Calculated properties

Compound	Symmetry	Case	Functional	Remark	Result
ferroelectric orthorhombic hafnia	-	Sc-on-Hf substitution paired with a Sc-on-Hf substitution	HSE06	the host may rearrange around Sc_Hf–Sc_Hf(+1)	total spin moment for q = +1 1 μB
(011̄2)-oriented Rb₃Cr(OH)₆ surface	R3̄c, rhombohedral	terminated by a half layer of Rb, with H beneath, from the bulk band edges	HSE06	-	E_vac − E_CBM -0.19 eV